First-principles data

α-Al2O3 (R-3c), Mg on Al's site next to interstitial H, charge -1, spin 1/2, about C3 symmetry, nucleus: Al with 6 O at 1.86 to 1.98 Å, 3.66 Å from the atom with the most spin, mean of 3 alike
functional: hybrid DFT (HSE06)
remark: this charge is never the stable one
²⁷Al C<sub>Q</sub>: 2.08 MHz
electric field gradient asymmetry parameter: 0.58
Voronoi atomic spin population ρ: 0.002 electrons
s-orbital spin population in the atom's PAW sphere: 0.001 electrons
integrated p spin density inside the atomic PAW sphere: 0.001 electrons

AlN, chlorine incorporated on the nitrogen sublattice, charge -1, spin 1/2, about Cs symmetry, nucleus: Al with 4 N at 1.83 to 1.90 Å, 5.22 Å from the atom with the most spin, mean of 4 alike
functional: r2SCAN on HSE06 geometries
²⁷Al C<sub>Q</sub>: -3.61 MHz
Voronoi atomic spin population ρ: 0.005 electrons